Calculated properties

crystal & symmetry & system & theory & remark & result & experiment \\
\hline
rutile-type ZrO2 & P42/mnm & - & PBE & - & ρ 5.212 g/cm³; average nearest-neighbor distance 2.117 Å; cell parameter a 4.903 Å; c-axis lattice parameter 3.266 Å; shortest distance between zirconium and a neighbouring atom 2.117 Å & ZrO2 (phase not stated): density 5.75 g/cm³ (293 K) \\
TaNi$_3$ & Pmmn & under uniaxial strain of -1.2% in the [001] direction & PBE & - & D(E) averaged from about 0.2 eV below to about 0.2 eV above E$_F$ 0.613 states/eV per atom & - \\
Hf3Zr2N5 & Immm & - & PBEsol & - & cell parameter a 3.191 Å; b lattice parameter 4.517 Å; c-axis lattice parameter 16.01 Å; ρ 11.34 g/cm³; average nearest-neighbor distance 2.238 Å; d$_{min}$(Hf–first shell) 2.225 Å & - \\
ordered Hf$_{0.375}$Zr$_{0.625}$Si & Pm & - & PET-MAD-S 1.6 (machine-learned potential) & - & lowest optical phonon frequency at Γ (imaginary shown as negative) 95.97 cm-1 & - \\
MnFeIn4O8 & F-43m & +2% biaxial strain in the (001) plane & PBEsol & not the ground state & net magnetic moment μ 0.65 μB per atom & - \\
WMoS$_3$Se & P3m1 & -0.5% (0001) biaxial strain & PBE+D3(BJ) & - & strain along the (0001) plane normal 0.172 % & - \\
La$_2$PbTiO$_6$ & R-3 & - & MACE-MPA-0+D3(BJ) (machine-learned potential) & - & Voigt–Reuss–Hill shear modulus 36.74 GPa; Young's modulus (Voigt–Reuss–Hill average) 98.95 GPa; second-order elastic constant C$_{11}$ 232.7 GPa; second-order elastic constant C$_{12}$ 130.6 GPa; second-order elastic constant C$_{13}$ 52.59 GPa; second-order elastic constant C$_{33}$ 121.3 GPa & - \\
Na3Cl2I & P-6m2 & - & LDA & - & electron band mass 0.36 m₀ & - \\
ordered NiSi$_{0.5}$Ge$_{0.5}$ & Pmc2$_1$ & - & SevenNet-0 (machine-learned potential) & - & formation enthalpy -0.40 eV atom⁻¹ & - \\
PdFe & C2/m & - & PBEsol & - & ρ 10.19 g/cm³; average nearest-neighbor distance 2.521 Å; cell parameter a 8.946 Å; b lattice parameter 2.707 Å; c-axis lattice parameter 4.543 Å; β angle of the conventional unit cell 106.0 ° & - \\
CaAl$_2$ZrO$_6$ & P4/mmm & - & PBEsol & - & lowest optical phonon frequency at Γ (imaginary shown as negative) -239.3 cm-1 & - \\
TiAg & Pm-3m & - & PBE & - & ρ 7.323 g/cm³; average nearest-neighbor distance 2.841 Å; cell parameter a 3.281 Å; mean bond length between the Ag site and its 8 nearest neighbours 2.841 Å & - \\
SrCaRu$_2$O$_6$ & Imm2 & - & SevenNet-l3i5 (machine-learned potential) & - & lowest optical phonon frequency at Γ (imaginary shown as negative) 30.94 cm-1 & - \\
Ga$_2$AlAs$_3$ & Imm2 & +2% (001) biaxial strain, out-of-plane dimension fixed & GFN1-xTB (tight binding) & without LO-TO splitting & highest optical phonon frequency at Γ 301 cm-1 & - \\
Mg$_3$CuO$_4$ & Pm-3m & - & PBEsol & - & incompressibility 172 GPa & - \\
ordered Si$_{0.375}$Ge$_{0.625}$ & Pm & +1% (010) biaxial strain & PBE & - & E$_{strained}$ − E$_{unstrained}$ 2.273 meV/atom; average in-plane stress (tensile positive) 1.618 GPa & - \\